DFT results

| Formula | Symmetry | System | Functional | Remark | Result |
|---|---|---|---|---|---|
| Al2MgO4 spinel | - | hafnium-for-magnesium substitution (HfMg) | DD-RSH-CAM | a further charge may be stable | highest stable charge 2 e; lowest stable charge 0.00 e |
| InN | - | carbon interstitial (C_{i}) | r2SCAN with HSE06 band edges | a further charge may be stable; a lower state may be missing; this method missed its lab check | highest stable charge 4 e; lowest stable charge 0.00 e |
| ordered GeSe0.75S0.25 | No. 2 | fluorine interstitial (F_{i}), an ordered alloy | r2SCAN+rVV10 with HSE06 band edges | a lower state may be missing | highest stable charge 1 e; lowest stable charge -1 e |
| YAG (Al5Y3O12) | - | molybdenum interstitial (Mo_{i}) | r2SCAN with HSE06 band edges | a lower state may be missing; a further charge may be stable; the carriers may be the host's own; a charge may not be stable | highest stable charge 6 e |
| γ-InSe | - | arsenic-for-selenium substitution (AsSe), on the 3a site with 3 In neighbours at a mean 2.65 Å | r2SCAN+rVV10 with HSE06 band edges | this method missed its lab check | highest stable charge 0.00 e; lowest stable charge -1 e |
| alpha-GeTe | No. 160 | indium-for-germanium substitution (InGe) | DD-RSH-CAM | a further charge may be stable; this method missed its lab check | highest stable charge 0.00 e; lowest stable charge -1 e |
| ordered inverse spinel O₄SnZn₂ | P4₁22 | Zn-site B, at the 4a Wyckoff position with 6 O nearest neighbours, average distance 2.13 Å | r2SCAN with HSE06 band edges | a further charge may be stable; this method missed its lab check | highest stable charge 1 e; lowest stable charge 0.00 e |
| monoclinic ZrO2 | P21/c | Au on Zr's site | DD-RSH-CAM | - | highest stable charge 1 e; lowest stable charge -3 e |
| monoclinic HfO2 | P21/c | Nb on Hf's site | HSE06 hybrid DFT | this method missed its lab check | highest stable charge 1 e; lowest stable charge -1 e |
| anatase TiO2 | I41/amd | interstitial Cr | r2SCAN with HSE06 band edges | a lower state may be missing; a further charge may be stable | highest stable charge 6 e; lowest stable charge 1 e |
| alpha-AlF3 | R-3c | Ta on Al's site | DD-RSH-CAM | - | highest stable charge 2 e; lowest stable charge -2 e |
| h-BN | - | antimony-for-boron substitution (SbB) | HSE06 hybrid DFT | - | highest stable charge 2 e; lowest stable charge -2 e |
| zinc-blende GeSi | F-43m | Mn on Ge's site | DD-RSH-CAM | this method missed its lab check | highest stable charge 0.00 e |
| Si2ON2 | No. 36 | chlorine interstitial (Cl_{i}) | r2SCAN with HSE06 band edges | a lower state may be missing | highest stable charge 1 e; lowest stable charge -1 e |
| bixbyite In2O3 | No. 206 | nickel interstitial (Ni_{i}) | r2SCAN with HSE06 band edges | a lower state may be missing; a charge may not be stable; the carriers may be the host's own; a further charge may be stable | highest stable charge 4 e |
| β-Si3N4 | P63/m | Li on Si's site | HSE06 hybrid DFT | the carriers may be the host's own; a charge may not be stable | highest stable charge 3 e |